Simulation summary

LiMoO2 [Fd-3m]
functional: r²SCAN+U
bulk modulus: 104 GPa

CaB3Te [I4/mmm]
functional: r²SCAN+rVV10
bulk modulus: 48 GPa

CaPd4Si2 [P4_2/mnm]
functional: DFT-r2SCAN
bulk modulus: 142 GPa

KBa2Nb2MoO9 [P-3m1]
functional: DFT-r2SCAN
bulk modulus: 175 GPa